{"compound": "C40 VSi2", "space_group": "P6222", "system": "(11-20) surface, 7.5 Å film", "method": "PET-MAD-S 1.6 (machine-learned potential)", "surface energy per unit area [J/m²]": 2.40}
{"compound": "Ca5Pb3", "space_group": "P63/mcm", "system": "(10-11) facet, 7.8 Å film", "method": "r2SCAN", "surface energy per unit area [J/m²]": 0.70}
{"compound": "InAl2P2As", "space_group": "P63mc", "system": "(10-10) facet, 6.9 Å film", "method": "PBEsol+D3", "remark": "doubtful: it includes the strain energy of another functional's geometry", "surface energy per unit area [J/m²]": 0.78}
{"compound": "Ta3Mo", "space_group": "Pmma", "system": "(100) facet, 9.2 Å film", "method": "HSE06", "remark": "doubtful: it includes the strain energy of another functional's geometry", "surface energy per unit area [J/m²]": 2.77}
{"compound": "CoCrAs2", "space_group": "Pmn21", "system": "(100) facet, 3.5 Å film", "method": "PBEsol", "surface energy per unit area [J/m²]": 1.04}
{"compound": "BaPdIn", "space_group": "P-62m", "system": "(10-10) surface, 6.7 Å film", "method": "PBEsol", "surface energy per unit area [J/m²]": 0.66}
{"compound": "Hf4RhPd", "space_group": "Cmmm", "system": "(100) facet, 9.2 Å film", "method": "LDA", "remark": "doubtful: it includes the strain energy of another functional's geometry", "surface energy per unit area [J/m²]": 2.24}
{"compound": "LaZrNi2Ge2", "space_group": "P-3m1", "system": "(11-20) facet, 8.3 Å film", "method": "HSE06", "remark": "doubtful: it includes the strain energy of another functional's geometry", "surface energy per unit area [J/m²]": 1.68}
{"compound": "Ti5Co3Al2", "space_group": "P4/mmm", "system": "(110) surface, 8.1 Å film", "method": "PBEsol", "surface energy per unit area [J/m²]": 1.92}
{"compound": "NbPd3Zn2", "space_group": "P4/mmm", "system": "(110) facet, 6.0 Å film", "method": "PET-OMAD-S (machine-learned potential)", "surface energy per unit area [J/m²]": 1.76}
{"compound": "MgZn2S2Te", "space_group": "Imm2", "system": "(100) facet, 10.0 Å film", "method": "HSE06", "surface energy per unit area [J/m²]": 0.31}
{"compound": "Mg2Cd3STe4", "space_group": "Imm2", "system": "(100) facet, 9.0 Å film", "method": "HSE06", "surface energy per unit area [J/m²]": 0.27}
{"compound": "Cu4Zn3Al2", "space_group": "P-3m1", "system": "(10-10) facet, 14.3 Å film", "method": "LDA", "remark": "doubtful: it includes the strain energy of another functional's geometry", "surface energy per unit area [J/m²]": 1.25}
{"compound": "Ni2AuSn2Sb2", "space_group": "R-3m", "system": "(0001) facet, 8.8 Å film", "method": "LDA", "surface energy per unit area [J/m²]": 0.83}
{"compound": "ordered Mg0.5Zn0.5S", "space_group": "Pnma", "system": "(100) facet, 9.4 Å film", "method": "mBEEF", "remark": "doubtful: it includes the strain energy of another functional's geometry", "surface energy per unit area [J/m²]": 0.43}
{"compound": "Hf2ZnN", "space_group": "R-3m", "system": "(11-20) surface, 6.4 Å film", "method": "r²SCAN+SOC", "remark": "doubtful: it includes the strain energy of another functional's geometry", "surface energy per unit area [J/m²]": 2.14}
{"compound": "CrMo2CN2", "space_group": "P-6m2", "system": "(11-20) facet, 8.5 Å film", "method": "BLYP", "remark": "doubtful: it includes the strain energy of another functional's geometry", "surface energy per unit area [J/m²]": 2.03}
{"compound": "TaW2Mo", "space_group": "F-43m", "system": "(110) facet, 4.5 Å film", "method": "PBEsol", "surface energy per unit area [J/m²]": 3.22}
{"compound": "NiAl5", "space_group": "P4/mmm", "system": "(110) facet, 3.9 Å film", "method": "PBEsol", "surface energy per unit area [J/m²]": 1.36}
{"compound": "ZrCuGa", "space_group": "P-6m2", "system": "(11-20) facet, 8.3 Å film", "method": "MACE-MPA-0 (machine-learned potential)", "remark": "doubtful: the cells may differ in a second way, such as a distortion that only some of them made, so their differences needn't come from the stated change", "surface energy per unit area [J/m²]": 1.61}
{"compound": "V2WSi2", "space_group": "P4/mbm", "system": "(100) surface, 9.7 Å film", "method": "LDA", "remark": "doubtful: it includes the strain energy of another functional's geometry", "surface energy per unit area [J/m²]": 2.83}
{"compound": "UPS", "space_group": "P4/nmm", "system": "(100) surface, 14.8 Å film", "method": "r2SCAN", "remark": "doubtful: it includes the strain energy of another functional's geometry", "surface energy per unit area [J/m²]": 1.11}
{"compound": "InAuZrTe3", "space_group": "P21/m", "system": "(010) facet, 6.1 Å film", "method": "r2SCAN", "remark": "doubtful: it includes the strain energy of another functional's geometry", "surface energy per unit area [J/m²]": 0.36}
{"compound": "Ag4CuIn", "space_group": "P3m1", "system": "(11-20) facet, 5.9 Å film", "method": "r2SCAN", "surface energy per unit area [J/m²]": 0.82}